DFT results

silicon carbide (space group P6_3mc), 4H polytype, in uniaxial strain normal to (10-10), lateral lattice held | DFT-r2SCAN | effective elastic modulus of the slowest sound wave at tensile strain ε = 15%: 96.9 GPa
Ga2O3 (space group C2/m), β-gallia-type structure, axes b < c < a, β = 104°, in tension along [101], other stresses relaxed | DFT-r2SCAN | effective elastic modulus of the slowest sound wave at tensile strain ε = 10.9%: 12.4 GPa
RuAl (space group Pm-3m), in shear on (112) along [-1-11], other stresses relaxed | DFT-r2SCAN | lowest Christoffel eigenvalue ρv² over all propagation directions at 14% shear strain: 72.6 GPa | lowest Christoffel eigenvalue ρv² over all propagation directions at 21% shear strain: 42.8 GPa
rhodium (space group Fm-3m), in shear on (111) along [-1-12], other stresses relaxed | DFT-r2SCAN | lowest Christoffel eigenvalue ρv² over all propagation directions at 17.5% shear strain: 30.1 GPa
MoSi2 (space group I4/mmm), C11b structure, under a constant hydrostatic tension of 2 GPa, in tension along [001], other stresses relaxed, stress and strain counted from the hydrostatic state | DFT-r2SCAN | effective elastic modulus of the slowest sound wave at tensile strain ε = 5%: 141.9 GPa | effective elastic modulus of the slowest sound wave at tensile strain ε = 7.5%: 117.3 GPa
aluminum nitride (space group P6_3mc), wurtzite structure, in uniaxial strain normal to (11-20), lateral lattice held | DFT-r2SCAN (remark: past the first instability in r2SCAN) | effective elastic modulus of the slowest sound wave at tensile strain ε = 24%: -7.6 GPa
silicon (space group Fd-3m), under a constant hydrostatic pressure of 8 GPa, in tension along [111], other stresses relaxed, stress and strain counted from the hydrostatic state | DFT-r2SCAN | effective elastic modulus of the slowest sound wave at tensile strain ε = 17.5%: 24.0 GPa
Mo (space group Im-3m), in uniaxial strain normal to (111), lateral lattice held | DFT-r2SCAN (remark: past the first instability in r2SCAN) | effective elastic modulus of the slowest sound wave at tensile strain ε = 15%: 38.2 GPa | effective elastic modulus of the slowest sound wave at tensile strain ε = 18%: 40.1 GPa | effective elastic modulus of the slowest sound wave at tensile strain ε = 27%: 27.4 GPa